Computed values

At the LAK on r2SCAN geometries level, an In atom (bonded to 5 O; 3.61 Å from the defect) at an O vacancy (charge 0; the missing O was bonded to 4 In; nearest metals In at 1.9 Å, In at 2.0 Å, In at 2.4 Å, In at 2.5 Å and In at 3.6 Å) in amorphous-phase In2O3 (remark: such values missed their lab check, which had only other elements; a learned potential made the glass; it may ionize in a larger cell) shows a ¹¹⁵In C_Q of 203 MHz.
According to LAK on r2SCAN geometries, an In atom (bonded to 6 O at 2.05 to 2.38 Å) in amorphous In-Ga-Zn-O (In:Ga:Zn = 2:3:1) (undefected host, quenched structure no. 5) (remark: such values missed their lab check, which had only other elements; a learned potential made the glass) has a ¹¹⁵In C_Q of 160 MHz.
According to HSE06 on r2SCAN geometries, an In atom (bonded to 6 O; 3.84 Å from the defect) at an O vacancy holding one H (charge +1; as H on metal; the missing O was bonded to 3 In and 1 Ga; nearest metals Ga at 1.9 Å, In at 2.3 Å, In at 2.6 Å, In at 2.7 Å and Ga at 3.6 Å) in In-Ga-O in the amorphous phase (In:Ga at. ratio 1:1) (remark: such values missed their lab check, which had only other elements; a learned potential made the glass) has a ¹¹⁵In C_Q of 230 MHz.
At the LAK on r2SCAN geometries level, an In atom (bonded to 5 O; 2.94 Å from the defect) at an O vacancy holding two H (charge +2; as one H on metal and a hydroxyl; the missing O was bonded to 1 In, 1 Ga and 1 Zn; nearest metals Zn at 1.9 Å, Ga at 2.1 Å, In at 2.9 Å, Ga at 3.3 Å and Ga at 3.3 Å) in amorphous In-Ga-Zn-O (In:Ga:Zn = 1:2:1) (remark: such values missed their lab check, which had only other elements; a learned potential made the glass) shows a ¹¹⁵In C_Q of 156 MHz.
According to LAK on r2SCAN geometries, an In atom (bonded to 5 O at 2.06 to 2.22 Å) in amorphous In-Ga-Zn-O (In:Ga:Zn = 3:1:1) (undefected host, quenched structure no. 7) (remark: such values missed their lab check, which had only other elements; a learned potential made the glass) has a ¹¹⁵In C_Q of 290 MHz.
At the HSE06 on r2SCAN geometries level, an In atom (bonded to 5 O; 2.94 Å from the defect) at interstitial H (charge -1; as a hydroxyl; nearest metals Zn at 2.5 Å, In at 2.7 Å, In at 2.9 Å, In at 2.9 Å and In at 3.1 Å) in In-Zn-O in the amorphous phase (In:Zn at. ratio 5:1) (remark: such values missed their lab check, which had only other elements; a learned potential made the glass; it may ionize in a larger cell; metals trap two of the electrons, and in HSE06 such forms are almost never as stable as charge +1; includes a lasting rearrangement of the glass) shows a ¹¹⁵In C_Q of -224 MHz.
At the HSE06 on r2SCAN geometries level, an In atom (with a share of the trapped electrons; neighbours O at 2.04, 2.19 and 2.51 Å; nearest metal In at 2.88 Å; 2.97 Å from the defect) at an O vacancy holding one H (charge -1; as H on metal; the missing O was bonded to 3 In; nearest metals In at 1.8 Å, In at 2.0 Å, In at 3.0 Å, In at 3.5 Å and Zn at 3.5 Å) in amorphous In-Zn oxide (In:Zn = 2:1) (remark: such values missed their lab check, which had only other elements; a learned potential made the glass; it may ionize in a larger cell; metals trap two of the electrons, and in HSE06 such forms are almost never as stable as charge +1; includes a lasting rearrangement of the glass) shows a ¹¹⁵In C_Q of -522 MHz and a η (EFG) of 0.79.
At the LAK on r2SCAN geometries level, an In atom (bonded to 5 O; 2.87 Å from the defect) at an O vacancy holding two H (charge 0; as two H on metals; the missing O was bonded to 2 In, 1 Ga and 1 Zn; nearest metals Zn at 2.1 Å, Ga at 2.1 Å, In at 2.2 Å, In at 2.3 Å and In at 3.4 Å) in amorphous In-Ga-Zn oxide (In:Ga:Zn = 5:1:3) (remark: such values missed their lab check, which had only other elements; a learned potential made the glass; the sign means little, as η is near 1) shows a ¹¹⁵In C_Q of -220 MHz.
According to HSE06 on r2SCAN geometries, an In atom (bonded to 5 O and 1 H; to 5 O without the defect; 2.04 Å from the defect) at an O vacancy holding one H (charge +1; as H on metal; the missing O was bonded to 3 In and 1 Ga; nearest metals Ga at 1.9 Å, In at 2.1 Å, In at 2.3 Å, In at 2.7 Å and In at 3.6 Å) in amorphous In-Ga oxide (In:Ga = 1:2) (remark: such values missed their lab check, which had only other elements; a learned potential made the glass) has a ¹¹⁵In C_Q of 193 MHz.
At the HSE06 on r2SCAN geometries level, an In atom (bonded to 5 O; 2.76 Å from the defect) at interstitial H (charge -1; as H on metal; nearest metals In at 1.8 Å, Zn at 2.2 Å, In at 2.8 Å, In at 3.2 Å and In at 3.2 Å) in amorphous In-Ga-Zn-O (In:Ga:Zn = 10:1:1) (remark: such values missed their lab check, which had only other elements; a learned potential made the glass; usually not the lowest form at this charge; includes a lasting rearrangement of the glass; the sign means little, as η is near 1) shows a ¹¹⁵In C_Q of 296 MHz.
According to HSE06 on r2SCAN geometries, an In atom (bonded to 5 O and 1 H; to 6 O without the defect; 2.08 Å from the defect) at an O vacancy holding two H (charge +2; as one H on metal and a hydroxyl; the missing O was bonded to 2 In and 1 Ga; nearest metals Ga at 1.9 Å, In at 2.2 Å, In at 2.2 Å, In at 3.4 Å and In at 3.7 Å) in amorphous In-Ga oxide (In:Ga = 2:1) (remark: such values missed their lab check, which had only other elements; a learned potential made the glass) has a ¹¹⁵In C_Q of -215 MHz.
At the r2SCAN level, an In atom (bonded to 5 O; 3.23 Å from the defect) at interstitial H (charge +1; as a hydroxyl; nearest metals Zn at 2.3 Å, In at 2.7 Å, Zn at 2.8 Å, In at 2.9 Å and Zn at 3.0 Å) in In-Zn-O in the amorphous phase (In:Zn at. ratio 1:2) (remark: such values missed their lab check, which had only other elements; a learned potential made the glass; includes a lasting rearrangement of the glass) shows a ¹¹⁵In C_Q of 227 MHz and a η (EFG) of 0.70.
According to r2SCAN, an In atom (bonded to 6 O; 3.56 Å from the defect) at two interstitial H from a split H2 (charge 0; as one H on metal and a hydroxyl; the metals nearest to either H are In at 1.7 Å, Zn at 2.5 Å, Ga at 2.6 Å, In at 2.6 Å and Ga at 3.0 Å) in amorphous In-Ga-Zn oxide (In:Ga:Zn = 2:1:1) (remark: such values missed their lab check, which had only other elements; a learned potential made the glass; the structure isn't a minimum in HSE06) has a ¹¹⁵In C_Q of 327 MHz and a η (EFG) of 0.34.
According to HSE06 on r2SCAN geometries, an In atom (bonded to 6 O; 3.62 Å from the defect) at interstitial H (charge -1; as a hydroxyl; nearest metals Zn at 2.4 Å, Zn at 2.5 Å, Ga at 2.9 Å, Ga at 3.2 Å and In at 3.3 Å) in amorphous In-Ga-Zn-O (In:Ga:Zn = 3:1:2) (remark: such values missed their lab check, which had only other elements; a learned potential made the glass; it may ionize in a larger cell; metals trap two of the electrons, and in HSE06 such forms are almost never as stable as charge +1; includes a lasting rearrangement of the glass; the sign means little, as η is near 1) has a ¹¹⁵In C_Q of 58 MHz.
According to r2SCAN with semicore states, an In atom (bonded to 6 O at 2.08 to 2.32 Å) in In-Ga-O in the amorphous phase (In:Ga at. ratio 3:1) (undefected host, quenched structure no. 7) (remark: such values missed their lab check, which had only other elements; a learned potential made the glass) has a ¹¹⁵In C_Q of -172 MHz.
According to LAK on r2SCAN geometries, an In atom (bonded to 6 O at 2.07 to 2.36 Å) in amorphous In-Ga oxide (In:Ga = 1:5) (defect-free, quenched sample 3) (remark: such values missed their lab check, which had only other elements; a learned potential made the glass; the sign means little, as η is near 1) has a ¹¹⁵In C_Q of -173 MHz.
At the r2SCAN with semicore states level, an In atom (bonded to 6 O at 2.08 to 2.50 Å) in amorphous In-Ga-Zn-O (In:Ga:Zn = 2:1:3) (undefected host, quenched structure no. 6) (remark: such values missed their lab check, which had only other elements; a learned potential made the glass) shows a ¹¹⁵In C_Q of 191 MHz.
According to LAK on r2SCAN geometries, an In atom (bonded to 6 O at 2.11 to 2.54 Å) in amorphous In-Ga-Zn-O (In:Ga:Zn = 4:1:1) (undefected host, quenched structure no. 7) (remark: such values missed their lab check, which had only other elements; a learned potential made the glass) has a ¹¹⁵In C_Q of 175 MHz.
According to LAK on r2SCAN geometries, an In atom (bonded to 6 O at 2.09 to 2.52 Å) in amorphous In-Ga-Zn-O (In:Ga:Zn = 1:1:4) (undefected host, quenched structure no. 6) (remark: such values missed their lab check, which had only other elements; a learned potential made the glass; the sign means little, as η is near 1) has a ¹¹⁵In C_Q of 249 MHz.
According to HSE06 on r2SCAN geometries, an In atom (bonded to 5 O; 2.55 Å from the defect) at interstitial H (charge -1; as a hydroxyl; nearest metals Ga at 2.4 Å, Zn at 2.4 Å, In at 2.5 Å, In at 2.8 Å and Ga at 3.3 Å) in amorphous InGaZnO4 (cooled at 3 K/ps) (remark: such values missed their lab check, which had only other elements; a learned potential made the glass; it may ionize in a larger cell; metals trap two of the electrons, and in HSE06 such forms are almost never as stable as charge +1; includes a lasting rearrangement of the glass) has a ¹¹⁵In C_Q of -207 MHz.
According to HSE06 on r2SCAN geometries, an In atom (bonded to 5 O; 3.25 Å from the defect) at an O vacancy holding one H (charge +1; as H on metal; the missing O was bonded to 3 In; nearest metals In at 2.0 Å, In at 2.5 Å, In at 3.2 Å, In at 3.3 Å and Ga at 3.5 Å) in amorphous In-Ga-Zn-O (In:Ga:Zn = 3:2:1) (remark: such values missed their lab check, which had only other elements; a learned potential made the glass) has a ¹¹⁵In C_Q of 381 MHz.